{"compound": "wurtzite ZnS", "space_group": "P63mc", "system": "+1% biaxial strain in the (10-10) plane", "method": "PBEsol on HSE06 bands + spin-orbit coupling", "directionally averaged electron mobility at 300 K [cm²/(V s)]": 419.6, "mean electron mobility in the plane of strain at 300 K [cm²/(V s)]": 428.8, "out-of-plane electron mobility at 300 K under in-plane strain [cm²/(V s)]": 401.4, "hole mobility μ_h at 300 K (averaged over directions) [cm²/(V s)]": 47.54, "mean in-plane hole mobility at 300 K (plane of strain) [cm²/(V s)]": 29.35, "hole mobility μ_⊥ at 300 K (perpendicular to the strain plane) [cm²/(V s)]": 83.93, "measured": "ZnS (phase not stated): electron mobility = 140 cm²/(V s) (300 K, undoped); unstrained ZnS (phase not stated): hole mobility = 10 cm²/(V s) (single crystal, 300 K)"}
{"compound": "monoclinic BaLi2SiTe3Se", "space_group": "Cm", "method": "GGA-PBEsol", "density ρ [g/cm³]": 4.621, "average distance from each atom to its closest neighbor [Å]": 2.594, "cell length a [Å]": 8.567, "length of lattice vector b [Å]": 10.52, "c [Å]": 6.628, "lattice angle β of the conventional cell [°]": 129.5}
{"compound": "tetragonal TiPt3In2", "space_group": "P4/mmm", "method": "GGA-PBEsol", "B_0 [GPa]": 170}
{"compound": "orthorhombic HfAgNiCu", "space_group": "Pmmm", "method": "r2SCAN+rVV10", "atomic volume [Å³/atom]": 14.8}